Within HSE06 hybrid DFT, Y3AgGeS7 (space group P6_3) is found to have a magnetic moment of 0.00 μ_B/atom. When InCl3 (C2/m) is measured, the formation enthalpy is -128.4 kcal/mol (298 K). InCl3 (space group R-3c) was studied in r2SCAN+rVV10, where its ΔEf equals -1.40 eV/atom. Pd6InPb (space group Fm-3m) was studied in r2SCAN meta-GGA, where its volumetric mass density equals 12.14 g cm⁻³, its energy above the lowest-energy combination of other phases equals 19 meV atom⁻¹, its atomization energy per atom equals 4.12 eV/atom and its DOS at EF equals 0.65 per eV per atom. CsLiFe2S4 (space group Cm) was studied in r2SCAN meta-GGA, where its maximal altermagnetic spin-splitting energy equals 0.33 eV, its average altermagnetic (AM) splitting of opposite-spin bands equals 0.123 eV and its altermagnetic (AM) stabilisation energy ΔE = min(E_non-AM) − min(EAM) equals 0.0 meV per magnetic atom. Within r2SCAN+D4, Zn2P2Se6 (space group R-3) is found to have a volume of 22.9 A^3/atom. Within r2SCAN+U+rVV10, Cs3Co2(ClO4)Cl6 (space group Cmm2) is found to have an energy above the lowest-energy combination of other phases of 25 meV atom⁻¹. Al2CrBO6 (space group P1) was studied in r2SCAN+U, where its magnetic moment equals 0.00 μ_B/atom. TlGaO2 (space group P41212) was studied in r2SCAN meta-GGA, where its ΔEf equals -1.54 eV/atom. ThUOs2 (space group R-3m) was studied in DFT (PBE), where its volume equals 22.4 A^3/atom. Within r2SCAN+U, HgFeF5 (space group Immm) is found to have a ΔEf of -2.17 eV/atom. TlOH (space group P-3m1) was studied in rev-vdW-DF2, where its volume equals 17.9 A^3/atom. FeScO2(OH)2 (space group Cc) (double counting: following, kelvin: 600) was studied in PBEsol+DMFT at 600 K, paramagnetic, where its calculated paramagnetic-phase band gap from dynamical mean-field theory equals 4.2 eV, its maximum single-axis long-lived local moment of the paramagnetic phase from DMFT equals 4.7 μB and its maximum instantaneous local moment along a single axis (DMFT) equals 4.75 μB. Within r2SCAN meta-GGA, Ba2RhN2 (space group I4/mmm) is found to have a volume of 22.4 A^3/atom. Within r2SCAN meta-GGA, NaLiBa2H6 (space group Pmmn) is found to have a volumetric mass density of 2.98 g cm⁻³, an energy above the lowest-energy combination of other phases of 80 meV atom⁻¹ and an atomization energy per atom of 2.56 eV/atom. Within DFT (PBE), Mn2Hf2Ta3O13 (space group C2/m) is found to have a volumetric mass density of 7.41 g cm⁻³ and an atomization energy per atom of 6.94 eV/atom. LaTl (space group P4/mmm) was studied in r2SCAN meta-GGA (remark: the magnetic order is undecided), where its magnetic moment equals 0.00 μ_B/atom. Within r2SCAN+U, CsBaCrF6 (space group F-43m) (remark: the magnetic order is undecided) is found to have a magnetic moment of 0.33 μ_B/atom. Within r2SCAN+rVV10, CaPdO2 (space group C2/m) is found to have a calculated bandgap of 1.17 eV. V4MnRu4Sn (space group R-3m) was studied in r2SCAN meta-GGA, where its ΔEf equals -0.26 eV/atom. As measured, CdF2 (Fm-3m) has a band gap of 8.0 eV (approximate). CdF2 (space group P-62m) was studied in HSE06 hybrid DFT, where its calculated bandgap equals 4.97 eV. VMn (space group Pm-3m) (no spin) was studied in r2SCAN meta-GGA, where its volumetric mass density equals 7.57 g cm⁻³, its atomization energy per atom equals 4.10 eV/atom and its DOS at EF equals 0.24 per eV per atom. Within DFT (PBE), Ta2PdB2 (space group P4/mbm) is found to have a magnetic moment of 0.00 μ_B/atom. CaPtAl (space group Pnma) was studied in DFT (PBE), where its bulk elastic modulus equals 83 GPa. Within r2SCAN meta-GGA, Sr2Nb5O10 (space group Amm2) is found to have a volumetric mass density of 5.66 g cm⁻³, an energy above the lowest-energy combination of other phases of 7 meV atom⁻¹, an atomization energy per atom of 6.65 eV/atom and a DOS at EF of 0.12 per eV per atom.